With r2SCAN+rVV10, we obtain for the (110) surface of BeAl2SiN4 [I-42m] an E_surf of 2.77 J m⁻².
Calculations on the (11-20) surface of α-Zr [P63/mmc] with r²SCAN yield an E_surf of 1.76 J m⁻². In experiments on Zr (α (hcp), P63/mmc), the mean surface energy is 1.9 J/m².
Calculations on the (100) facet of jeppeite (Ti₆K₂O₁₃) [C2/m] with r²SCAN yield an E_surf of 0.71 J m⁻².
Calculations on the (0001) facet of InTe [P6₃/mmc] with r2SCAN+rVV10 yield an E_surf of 0.12 J m⁻².
Calculations on the (120) facet of ordered Ga₀.₂Al₀.₈Sb [I4̄] with r²SCAN yield an E_surf of 0.64 J m⁻².
Calculations on the (100) facet of perovskite CrMn₂SbO₆ with r²SCAN yield an E_surf of 0.95 J m⁻².
Calculations on the (001) surface of Ag2HgSiTe4 [I-42m] with r2SCAN+rVV10 (remark: may be polar) yield an E_surf of 0.87 J m⁻².
Calculations on the (132) facet of BeCd₄S₅ [I4̄] with r2SCAN+rVV10 yield an E_surf of 0.62 J m⁻².